When InN2Sc (P-3m1, trigonal) (P-3m1 ordering, 25% unlike pairs) is calculated with r²SCAN+rVV10, the energy difference ΔE with respect to the P-3m1 arrangement having 50% dissimilar-atom pairs is -8.010 meV per atom.